Computed values

| Crystal | Symmetry | Theory | Remark | Bulk modulus K [GPa] | lab value |
|---|---|---|---|---|---|
| ordered Rb0.5K0.5ZnF3 | Fm-3m | DFT-PBE | - | 70 | - |
| ordered In0.8Ga0.2As | Imm2 | DFT-PBE | - | 50 | - |
| Fe3 W1 | Fm-3m | DFT-PBEsol | - | 246 | - |
| Cr1 Mo1 N2 | P63/mmc | DFT-PBE | doubtful | 348 | - |
| Fe3CoNi2 | P4/mmm | MACE-MPA-0 (machine-learned potential) | - | 160 | - |
| Mo1 Se1 Te1 | P63mc | DFT (LDA) | - | 52 | - |
| Co1 Ir1 Si2 | P21 | SevenNet-l3i5 (machine-learned potential) | - | 234 | - |
| ordered Ge0.5Si4.5C | P3m1 | PET-OMAD-S (machine-learned potential) | - | 99 | - |
| rock-salt AlN | - | DFT-PBEsol | - | 264 | bulk modulus = 221 GPa (rock-salt, high-pressure phase, zero-pressure value, energy-dispersive XRD) |
| F6 Sc1 Y1 | Fm-3m | DFT-PBEsol | - | 87 | - |
| C1 N1 Zr2 | P4/mmm | PET-OMAD-S (machine-learned potential) | - | 231 | - |
| Cl2 Cu1 Li1 | P3m1 | PET-OMAD-S (machine-learned potential) | - | 40 | - |
| HfNbV4 | R-3m | PET-MAD-S 1.6 (machine-learned potential) | - | 128 | - |
| face-centered cubic Au | - | RPBE | - | 113 | bulk modulus = 165 GPa |
| Ag3 La2 Li1 | R-3m | PET-OMAD-S (machine-learned potential) | - | 54 | - |
| ordered Mg0.75Zn0.25Se | P-43m | PET-OMAD-S (machine-learned potential) | - | 49 | - |